Calculated properties

compound, space group, case, theory, remark, energy of formation [eV]
InCu₇O₄, "C2/m, #12", "Cuᵢ⁰, 24-atom simulation cell, with respect to the elemental phases", DFT-r2SCAN, doubtful: it includes the strain energy of another functional's geometry, 1.22
SrMgSe2, R-3m, "neutral Se vacancy, under -1.5% of biaxial strain in the (0001) plane ({111} on the underlying cubic axes), 28-atom cell, from the pure elements", DFT (LDA), doubtful: it includes the strain energy of another functional's geometry, 4.37
PbMg₂S₃O₁₂, "P6₃/m, #176", "V_Mg⁰, 36-atom simulation cell, with respect to the elemental phases", PET-OMat-S (machine-learned potential), -, 8.11
W₄S₇Te, "P3m1, #156", "V_W⁰ (site 3 of 4), 36-atom simulation cell, with respect to the elemental phases", PET-OMat-S+D3(BJ) (machine-learned potential), -, 5.88
Ti₅Te₄, "I4/m, #87", "Nᵢ⁰, Te-rich case, periodic cell with 27 atoms", revTPSS, doubtful: it includes the strain energy of another functional's geometry, -3.07
Ni₂Zn₂SbAs, "P4mm, #99", "V_Zn⁰, 24-atom simulation cell, with respect to the elemental phases", MACE-MPA-0 (machine-learned potential), -, 0.58
Si₃CGe₂, "P3m1, #156", "V_Ge⁰ (site 1 of 4), 36-atom simulation cell, with respect to the elemental phases", DFT-r2SCAN, doubtful: it includes the strain energy of another functional's geometry, 2.26
HfPtSi, "Pnma, #62", "Hfᵢ⁰, 24-atom simulation cell, with respect to the elemental phases", DFT (LDA), doubtful: it includes the strain energy of another functional's geometry, 6.60
NaLiNb₂O₆, "R3, #146", "Liᵢ⁰, 40-atom simulation cell, with respect to the elemental phases", DFT-PBE, doubtful: it includes the strain energy of another functional's geometry, -0.53
InGaO₃, "R32, #155", "Hᵢ⁰, 40-atom simulation cell, with respect to the elemental phases", optB86b-vdW, doubtful: it includes the strain energy of another functional's geometry, 1.40
Mg2SnSiN4, I-4, "neutral Mg vacancy (site 1 of 2), 32-atom cell, from the pure elements", DFT-PBEsol, -, 6.63
Zr₃TiO₈, "I4̄2m, #121", "V_O⁰ (3-fold site), 24-atom simulation cell, with respect to the elemental phases", SevenNet-l3i5 (machine-learned potential), -, 5.82